We ran r2SCAN on BiO3Rb3 (space group P213) and found that its mean surface energy of the equilibrium morphology is 0.30 J m⁻², its degree of flatness of the equilibrium particle shape is 1, its elongation of the equilibrium morphology is 1, its sphericity of the Wulff shape is 0.94 and its energy of formation for a particle 5 nanometres in size is -1.416 eV atom⁻¹.
We ran r2SCAN on Co4Si2Sr (space group P4/nmm) and found that its mean surface energy of the equilibrium morphology is 0.66 J m⁻², its fraction of the Wulff shape covered by the predominant {hkl} family is 71 %, its degree of flatness of the equilibrium particle shape is 4.76, its elongation of the equilibrium morphology is 1, its sphericity of the Wulff shape is 0.63 and its energy of formation for a particle 5 nanometres in size is -0.195 eV atom⁻¹.
We ran r2SCAN on LaO6TeY (space group P212121) and found that its mean surface energy of the equilibrium morphology is 1.14 J m⁻², its fraction of the Wulff shape covered by the predominant {hkl} family is 30 %, its degree of flatness of the equilibrium particle shape is 1.04, its elongation of the equilibrium morphology is 1.01, its sphericity of the Wulff shape is 0.95 and its energy of formation for a particle 5 nanometres in size is -2.643 eV atom⁻¹.
We ran r2SCAN on O5RuSr (space group P-1) (face: (0 0 1)) and found that its mean surface energy of the equilibrium morphology is 0.50 J m⁻², its fraction of the Wulff shape covered by the predominant {hkl} family is 39 %, its degree of flatness of the equilibrium particle shape is 1.82, its sphericity of the Wulff shape is 0.87, its energy of formation for a particle 5 nanometres in size is -1.396 eV atom⁻¹ and its area fraction of {001} facets in the Wulff shape is 39 %.